Within r2SCAN, MgHfIr2 (space group Fm-3m) is found to have a formation energy of -0.90 eV per atom.

Within PBEsol, RbNaCdTe2 (space group I-4m2, tetragonal) is found to have a formation energy of -0.77 eV per atom.

C2Br4S2 (space group P21/c, monoclinic) was studied in r2SCAN+D3(BJ), where its formation energy equals 0.11 eV per atom.

TiSn3C4 (space group R3m, rhombohedral) was studied in SCAN+rVV10, where its formation energy equals 0.54 eV per atom.

Within r2SCAN+D3(BJ), HfZrS2Te2 (space group Cm, monoclinic) is found to have a formation energy of -1.45 eV per atom.

Sc3GaO6 (space group R-3, rhombohedral) was studied in r2SCAN+D3(BJ), where its formation energy equals -3.46 eV per atom.

tungsten oxytetrafluoride (WOF4) (space group I4, tetragonal) was studied in vdW-DF2, where its formation energy equals -2.83 eV per atom. As measured, WOF4 (monoclinic, C2/m) has a formation enthalpy of -1445 kJ/mol.

ordered Sn0.75Ge0.25S2 (space group P1, triclinic) was studied in r2SCAN, where its formation energy equals -0.42 eV per atom.

PtAlSi (space group F-43m, cubic) was studied in HSE06, where its formation energy equals -0.85 eV per atom.

Within HSE06, Al5Sn (space group Cmmm, orthorhombic) (remark: doubtful: it includes the strain energy of another functional's geometry) is found to have a formation energy of 0.13 eV per atom.

double antiperovskite Na6OSI2 was studied in PBEsol, where its formation energy equals -1.26 eV per atom.

ordered BaTe0.2Se0.8 (space group Immm, orthorhombic) was studied in r2SCAN, where its formation energy equals -2.32 eV per atom.

Within PET-OMat-S (machine-learned potential), ScInY2N4 (space group C2/m, monoclinic) is found to have a formation energy of -1.29 eV per atom.

TaMo2Pt (space group Ama2, orthorhombic) was studied in r2SCAN, where its formation energy equals -0.26 eV per atom.

Within LDA, SrBiSe3 (space group C2/m, monoclinic) is found to have a formation energy of -0.98 eV per atom.

Within PET-MAD-S 1.6+D3(BJ) (machine-learned potential), AsSe2S3F (space group P1, triclinic) is found to have a formation energy of -0.42 eV per atom.